PET-OMat-S (machine-learned potential) predicts that hcp Mn (P6$_3$/mmc) (at 6 GPa) has an enthalpy relative to the bcc structure of -82.32 meV/atom.